[PBEsol] Si(001)-(2×1):H surface, band of the rock of BH2 bonded to two Ge (one mode per cell) at the reacting site after the step BH3(g) + H* → BH2* + H2(g) (at a surface Ge atom next to Ge), lateral cell size 2.4 nm² (remark: the product may have lower forms): ν̃_harm = 564 cm⁻¹
[r²SCAN ΔSCF on r²SCAN+rVV10 geometries] α-cristobalite SiO2(101) with 2.4 OSiMe3 and 2.4 OH per nm², Cl atom (bonded to C of the surface; accepting an H bond from O) of reacted Cl2 (split into CH3Cl (with CH3 from the slab, with no bond to the surface) and Cl (on Si)), coverage 0.61 per nm² (remark: not checked against measurements; one of several forms of this termination; other products may be lower): BE(Cl 2p3/2) − BE(Cl 2p3/2, Cl bonded to Cl in Cl2 gas) = -2.81 eV, initial-state component of the Cl 2p3/2 binding-energy shift with respect to Cl bonded to one other Cl in the free Cl2 molecule = -1.70 eV, Cl 2p3/2 final-state shift with respect to Cl bound to Cl in gas-phase Cl2 = -1.11 eV
[ωB97X-D3(BJ)] gaseous Mo(O)H2⁻, doublet, anion of: dihydridooxomolybdenum (remark: a ground state's spin is unsure): Mo–O distance = 1.671 Å, Mo–H interatomic distance (central atom to ligand) = 1.786 Å, θ_H-Mo-H = 128 °, θ_H-Mo-O = 116 °
[r²SCAN+rVV10] freestanding (001)-oriented HfO2 thin film 6 cation layers thick, cut from the ferroelectric orthorhombic Pca2_1 phase, P ∥ c, 1×2 supercell of area 52 Å², 2 OH⁻/H⁺ adsorbate pairs on the +/− polar faces, 2 Dy on Hf sites plus 1 V_O, dopants in the first cation layer at the + face (remark: not checked against measurements; includes a lasting rearrangement of the host; sensitive to the arrangement of H): doping-induced change in the vacuum level difference (positive polar surface minus negative polar surface) = 0.08 eV
[r2SCAN] am-InGaZnO4, H atom (of a hydroxyl; nearest O at 0.989 and 1.70 Å; its O has Zn at 1.92 Å (which has 3 O), Zn at 2.15 Å (5 O), In at 2.18 Å (7 O)) at interstitial H (charge -1; as a hydroxyl; nearest metals Zn at 2.5 Å, Zn at 2.6 Å, In at 2.6 Å, In at 2.8 Å and Ga at 2.9 Å) (remark: such values missed their lab check, which had only other elements; a learned potential made the glass; metals trap two of the electrons, and in HSE06 such forms are almost never as stable as charge +1; includes a lasting rearrangement of the glass): NQCC C_Q for ²H = 0.215 MHz, asymmetry ηQ of the quadrupole coupling tensor = 0.06
[a mean-field microkinetic model on rev-vdW-DF2 (worse than guessing on published processes)] thermal ALD growth of CoAl (Co(acac)3 → Al(CH3)2Cl → H2) on CoAl(110) with Al/Co termination, doses: 10 Pa for 2 s then 100 Pa for 10 s then 100 Pa for 10 s, with 5 s purges, acac: acetylacetonate (remark: this model missed its lab check; the model has no sink for the precursor's carbon, so any that stays limits growth; no sign that the precursor is stable; the precursor may go on decomposing, so the real window may end far lower; the film may be impure): top of the ALD temperature window over a 50 to 400 °C sweep = 400 °C
[HSE06 on r²SCAN+rVV10 geometries] a free-standing (001) film of 6 cation layers cut from polar orthorhombic (Pca21) Hf0.5Zr0.5O2, polar axis c, Hf and Zr in alternate planes, with 1 × (O replaced by N on the positive face and H⁺ added on the negative face) per 26 Å² cell (remark: this method missed its lab check; sensitive to the arrangement of H; the k-mesh can miss a band edge): ionisation energy I from bulk Ev at the surface with positive bound charge = 8.96 eV, ionization energy (IE) from the bulk VBM at the face with negative polarization charge = 7.31 eV
[HSE06 on r²SCAN geometries] amorphous In-Ga-Zn-O (In:Ga:Zn = 2:2:1), O atom (bonded to 3 In and 1 Zn; 3.68 Å from the defect) at interstitial H (charge -1; as H on metal; nearest metals Ga at 1.7 Å, Zn at 1.7 Å, In at 3.0 Å, Ga at 3.0 Å and In at 3.2 Å) (remark: such values missed their lab check; a learned potential made the glass; usually not the lowest form at this charge; includes a lasting rearrangement of the glass): ¹⁷O QCC (C_Q) = -2.09 MHz
[ωB97M-V/SMD//B3LYP-D4] the aqueous cleavage of the Hf-O bond of Hf(OH)3-OHf(OH)3 (a cluster model of HfO2) by F⁻, no further explicit waters, etchant at 1 mol/L, a path on which the metal first binds the new group (remark: this method missed its lab check; the change with temperature is unreliable; the metal has fewer neighbors than in many solids, so may react far more easily than its film; the metal may hold too few waters; with so few waters the separated reactants lie too high, so the etchant seems too reactive; ωB97M-V's barriers on metals are below measured ones; forms with a further bridge, which can be much lower, were left out): activation free energy at 80 °C (largest rise from the reactants or any earlier minimum) = 114.5 kJ mol⁻¹, base-10 logarithm of the per-bond Eyring rate in s⁻¹ at 80 °C and an etchant concentration of 1 mol L⁻¹ = -4.1
[harmonic transition-state theory on RPBE//rev-vdW-DF2] the reaction SiH2OCH3* → CH3O* + SiH2* on Si-terminated ZrSi2(021) (axes c < a < b): base-10 logarithm of the forward reaction rate constant in s⁻¹ at 200 °C = 4.6, base-10 logarithm of the forward reaction rate constant in s⁻¹ at 300 °C = 6.0, base-10 logarithm of the forward reaction rate constant in s⁻¹ at 400 °C = 7.0, log10 kb (s⁻¹ per site, unit coverages) at 300 °C = 2.6
[r2SCAN] MoSi2 (I4/mmm), In on Si's site at the stacking fault on (110), with a shift of 1/4[1-11] (remark: not checked against measurements): ΔE_seg (site adjacent to the fault plane, nearest position, negative = segregation favored) = 0.004 eV, E_seg at the most stable site near the fault, negative for binding = -0.048 eV
[r2SCAN] Si_3≡C• defect near the interface of SiO2 on the polar faces of 4H-SiC, depth 0.9 Å in the 4H-SiC, SiO2 on C-face (000-1), interface 2 (remark: one site in one model; the same calculation in HSE06 failed its lab check): 0/-1 CTL referenced to the 4H-SiC VBM = 1.47 eV
[CCSD(T)//ωB97X-D3(BJ)] gas-phase dissociative ionization e⁻ + SeMe(iPr) → SeMe⁺ + iPr + 2 e⁻ (remark: not checked against measurements): Eth (thermochemical, 0 K) = 11.42 eV
[r²SCAN+rVV10] wurtzite GaN alloyed with Gd at 16.7% of the cation sites, (0001) film, 0% biaxial strain, one Ga40Gd8N48 SQS, single-domain (remark: not checked against measurements): C11 = 283 GPa, C12 = 132 GPa, C13 = 113 GPa, C33 = 289 GPa, C44 = 74 GPa
[PBE0-D3(BJ)] gas-phase reaction Mo(EtCp)(CO)2(NO) → Mo(CO)2(NO) + EtCp (remark: not checked against measurements): bond dissociation enthalpy at 298 K = 479.2 kJ mol⁻¹, reaction entropy ΔSr (298 K, 1 bar) = 216 J/(mol K)
[HSE06 ΔSCF on r²SCAN geometries] amorphous In-Ga-Zn oxide (In:Ga:Zn = 2:1:3), metal atom (of those within 4 Å) whose 1s level changes most at an O vacancy (charge +2) (remark: not checked against measurements; a learned potential made the glass; some sites include a lasting rearrangement of the glass): 1σ spread of the Zn 2p core-level binding-energy shift over 4 sites where that atom is Zn = 0.46 eV
[RPBE//rev-vdW-DF2] the reaction TiI4* + SiI3* → TiI3* + SiI4* on Si-terminated C49-TiSi2(021) (axes a < c < b) (remark: the surface itself rearranges; an adsorbate has partly split; close to its periodic image, so may depend on the cell's size; further bonds break past the saddle): activation barrier from reactants adsorbed at infinite separation = 0.71 eV
[ωB97M-V/SMD//B3LYP-D4] aqueous Si(OSiH3)(OH)F-OSiH3 + HF reaction (Si–O cleavage, SiO2 cluster model), 3 added explicit waters, c(etchant) = 1 mol/L, along the associative path (remark: this method missed its lab check; the change with temperature is unreliable): activation free energy at 80 °C (largest rise from the reactants or any earlier minimum) = 55.7 kJ mol⁻¹, base-10 logarithm of the per-bond Eyring rate in s⁻¹ at 80 °C and an etchant concentration of 1 mol L⁻¹ = 4.6
[rev-vdW-DF2] additional H adatom on Ru(0001) already carrying 7.5 H atoms/nm², simulation cell of 1.59 nm² in the surface plane (remark: this method missed its lab check on clean surfaces): formation energy relative to H2(g) = -0.56 eV
[RPBE ΔSCF on r²SCAN+rVV10 geometries] bare RuAl(110), surface Al atom (bonded to 6 Ru and 3 Al, and to Cl of the adsorbate; level with the adsorbate-free surface's top heavy atom) beside reacted AlCl3 (split into AlCl2 (on Ru) and Cl (on Al and Ru)), coverage 1.00 per nm² (remark: its lab check passed, but had no case like this; its calibration, in a metal, may not carry over; other products may be lower): binding energy of the Al 2p3/2 photoemission line (zero at the Fermi level, calibrated using one measured line) = 72.52 eV
[HSE06 on r²SCAN+rVV10 geometries] Pca2₁ ZrO2 with 6.25% Ce on the cation sites, (001) film, -1% biaxial strain, one Zr30Ce2O64 SQS (remark: not checked against measurements): calculated energy band gap (counting any defect levels) = 4.0 eV
[harmonic transition-state theory on RPBE//rev-vdW-DF2] the reaction Al(acac)(CH3)2* → Al(acac)(CH3)* + CH3* on Mo(321), acac: acetylacetonate (remark: a stray imaginary mode, so a lower structure may lie near; the barrier may be far too high, as the path may not begin at the reactant's lowest pose; no saddle was found on the path): base-10 logarithm of the forward reaction rate constant in s⁻¹ at 200 °C = 0.8, base-10 logarithm of the forward reaction rate constant in s⁻¹ at 300 °C = 3.0, base-10 logarithm of the forward reaction rate constant in s⁻¹ at 400 °C = 4.6, log10 kb (s⁻¹ per site, unit coverages) at 300 °C = -1.4, common logarithm of the reaction probability per molecule striking the surface from the gas at 300 °C = -4.4
[scalar-relativistic r²SCAN] Al + Rb system (two neutral atoms in free space), spin treatment: unrestricted, state: lowest found: ⟨S²⟩(R = 0.5 Å) = 0.00, ⟨S²⟩(R = 0.6 Å) = 6.00, ⟨S²⟩(R = 0.7 Å) = 1.00, ⟨S²⟩(R = 0.8 Å) = 1.00, ⟨S²⟩(R = 0.9 Å) = 2.09, ⟨S²⟩(R = 1 Å) = 2.02
[r²SCAN+rVV10] enol of pentane-2,4-dione adsorbed on the clean (110) face of InP, molecularly adsorbed at 0.68 per nm²: deformation energy of the surface = 0.07 eV, adsorbate distortion energy = 0.04 eV, adsorbate-slab interaction energy, excluding deformation energies = -1.24 eV, change in nonlocal dispersion energy on adsorption = -0.37 eV